First-principles data

formula  space group  case  functional  remark  result  lab value
tungsten tetraboride (WB₄)  P6₃/mmc, no. 194  -  DFT (r2SCAN)  -  net magnetic moment 0.0 μB/atom  -
Ge1 Mg1 Mn1 Te3  Pmn2₁, no. 31  -  hybrid DFT (HSE06)  -  theoretical least direct gap 1.09 eV; theoretical band gap with spin-orbit coupling 0.53 eV  -
Mg3Be7H20  P21  -  r2SCANh  the crystal is unstable  energy to give off H2 0.26 eV per molecule  -
O3-NaVO₂  -  -  r2SCAN+U  -  bulk modulus 127 GPa  -
Bi2 Hf2 Si3  Pmm2, no. 25  -  r2SCAN+rVV10  -  volume 21 Å³/atom  -
Cu2 O6 Se1  C2/c, no. 15  -  r2SCAN+rVV10  -  formation energy -0.5 eV/atom  -
K2 La1 O9 Os1 Ti2  P3̄m1, no. 164  -  r2SCAN+U  -  theoretical least direct gap 0.86 eV  -
Ba4 Fe4 K2 O17 Sn3  R32, no. 155  -  hybrid DFT (HSE06)  -  theoretical least direct gap 2.86 eV; density 4.93 g/cm³; energy above competing phases 61 meV/atom  -
Fe6 Mn2 Ta1 (001)  Cmc2₁, no. 36  -  DFT (r2SCAN)  -  surface energy 2.3 J/m2  -
O4 V3 (100)  I4/mmm, no. 139  -  DFT (r2SCAN)  -  surface energy 1.1 J/m2  -
Nb4V2Si5  Ibam  -  DFT (r2SCAN)  -  bulk modulus 204 GPa  -
LaTaON2  Ima2  -  r2SCAN+rVV10  -  formation energy -2.3 eV/atom  -
Cu2 Ni1 S5 W1  P4̄2₁m, no. 113  -  r2SCAN+rVV10  -  formation energy -0.5 eV/atom  -
B12 H9 Mg1  Cm, no. 8  -  DFT (r2SCAN)  -  theoretical band gap 3.1 eV  -
As3 Sc3 Sr1  Cmcm, no. 63  -  DFT (r2SCAN)  -  volume 24 Å³/atom  -
lithium tetrahydridoborate (LiBH₄)  P4₂/m, no. 84  (100)-oriented surface  DFT (r2SCAN)  -  surface energy 0.1 J/m2  -
Na1 P1 Sr1 (110)  P4/nmm, no. 129  -  DFT (r2SCAN)  -  surface energy 0.6 J/m2  -
Bi1 O6 Os1 Ti1  R3, no. 146  -  hybrid DFT (HSE06)  -  formation energy -1.6 eV/atom  -
CuMnSc2O5  P-6m2  -  r2SCAN+U  -  formation energy -2.8 eV/atom  -
Co1 Fe1 Sc2  I4/mmm, no. 139  -  DFT (r2SCAN)  -  density 5.28 g/cm³; energy above competing phases 156 meV/atom; cohesive energy 4.43 eV/atom; states at Fermi level 0.80 per eV per atom  -
W2B  Fddd  -  DFT (r2SCAN)  -  density 17.08 g/cm³; energy above competing phases 11 meV/atom; cohesive energy 7.63 eV/atom; states at Fermi level 0.48 per eV per atom  W2B (I4/mcm): density 17.09 g/cm³
Ir1 Li2 Mg2 Ni2 O8  Cmm2, no. 35  -  r2SCAN+U  -  largest atomic moment 1.60 μB; magnetisation 0.00 T; lead of parallel spins over the best other order -88 meV per magnetic atom  -
Sc2 Si1 Te5  C2/m, no. 12  -  r2SCAN+rVV10  -  net magnetic moment 0.0 μB/atom  -
Mo1 Ti4  I4/m, no. 87  -  DFT (r2SCAN)  the magnetic order is undecided  largest atomic moment 0.34 μB; magnetisation 0.00 T; size of the spin polarisation at Fermi level 0.00 %; lead of parallel spins over the best other order -2 meV per magnetic atom  -